Simulation summary

r2SCAN+rVV10 gives a 180° domain wall on the (100) plane of Pca2_1 HfO$_2$ (tetragonal mode keeps its sign, polar-layer registry maintained, lattice strain of +1.5% in a and 0% in b, normal to the polar direction) (remark: not checked against measurements) a DW energy of 273 mJ/m², a wall-migration barrier for the entire wall advancing one step, each O staying in its own cation tetrahedron of 122.1 mJ/m², a change in polarization across the wall, with oxygen staying in its cation tetrahedron of 102.2 μC/cm2 and an expansion across the domain wall of 4 pm.